Q: What does LDA give for trigonal Ba2TiVS6 (P-3m1) (remark: doubtful: it includes the strain energy of another functional's geometry)?
A: The formation energy is -1.70 eV/atom.